Calculated properties

monoclinic Sn2GeCSi8 in Cm by LAK (remark: doubtful: it includes the strain energy of another functional's geometry) → formation energy referenced to the Cm phases of SnGeSi4 and SnCSi4 21.72 meV/atom